Calculated properties

According to r2SCAN, an In atom (bonded to 5 O; 2.72 Å from the defect) at interstitial H (charge +1; as a hydroxyl; nearest metals Ga at 2.5 Å, In at 2.7 Å, Zn at 3.0 Å, In at 3.2 Å and Ga at 3.6 Å) in amorphous InGaZnO4 (cooled at 270 K/ps) (remark: not checked against measurements; a learned potential made the glass; without the cell's charged background, about 0.2 eV higher per unit of positive charge; with the core hole its sign may differ) has an initial-state In 1s core-level binding energy shift relative to the In average in the defect-free film of 0.18 eV and an initial-state chemical shift of the In 1s XPS binding energy from the same atom's defect-free value of 0.21 eV.